Calculated properties

Au/Cu(111) (single adatom) by r²SCAN+rVV10 => d(ad–Cu), shortest, most stable site 2.50 angstrom, adsorption height at the most stable site, measured from the clean surface's topmost atom 2.00 angstrom, Bader charge q in the most favorable site -0.32 e, unsigned Hirshfeld spin moment of the adatom in its ground-state adsorption site 0.00 Bohr magnetons, hcp versus fcc hollow energy difference, hcp minus fcc 0.017 eV